Fe$_2$Co$_2$Pd$_3$ in R3m, No. 160, +2.4% biaxial strain in the (0001) plane / DFT-PBEsol / strain normal to the (0001) plane -2.178 %
TiPt$_2$Se$_3$Te$_3$ in P31m, No. 157, -1.2% biaxial strain in the (0001) plane / r2SCAN+D3(BJ) / strain normal to the (0001) plane 2.388 %
CrV2MoN4 in P-3m1, -1% biaxial strain in the (0001) plane / DFT-r2SCAN / strain normal to the (0001) plane 0.421 %
SrCa$_2$Cu$_9$ in R-3m, No. 166, -2% biaxial strain in the (0001) plane / DFT-r2SCAN / strain normal to the (0001) plane 1.838 %